First-principles data

Σ9 (114) twin boundary in B20 CoSi by PBEsol + Landauer transport (remark: the same calculation in r2SCAN missed its lab check on pure metals' clean boundaries; sensitive to the cell, as the crystal has few channels; its magnetic state is unsure) -> spin-up RA product 54.6 fΩ m², spin-down specific resistance 54.6 fΩ m²
tetragonal SrTiO₃(001) (SrO termination), clean at the outset, carrying 0.8 adsorbed HCl per nm², cell area 1.21 nm² by r2SCAN+rVV10 -> initial-state mean Bader charge of the surface oxygen atoms that go on to bond 1 added H -1.39 e, mean net atomic charge (Bader) after modification, surface O with 1 added H neighbours -1.40 e, mean length of the intact back bonds to Sr, Ti before the modification (surface O bonded to 1 H of the added atoms) 2.547 Å, mean length of the intact back bonds to Sr, Ti after the modification (surface O bonded to 1 H of the added atoms) 2.621 Å
fluorine-passivated Ge(100)-2×1 surface with one fluorine atom on each dimer atom, etch step (*Ge)2(*GeF)GeF + HCl(g) → (*Ge)2GeClF + *GeHF (HCl breaking the Ge-Ge dimer bond), in-plane cell area of 1.28 nm² by rev-vdW-DF2//r2SCAN+rVV10 (remark: r2SCAN+rVV10 missed its lab check on barriers) -> E_act (adsorbed reactants → TS) 0.92 eV, E(TS) − E(separated reactants) 0.62 eV, energy barrier for the reverse reaction 1.53 eV, effective barrier (largest energy rise from an earlier to a later state along the pathway) 0.92 eV
TaC [Fm-3m], Sc on Ta's site, rich limits set by the pure elements or spontaneous vacancies, ignoring other compounds by r2SCAN (remark: not checked against measurements) -> dissolution energy of Sc from bulk Sc (Ta-rich) -2.10 eV, dissolution energy of Sc from bulk Sc (C-rich) -2.73 eV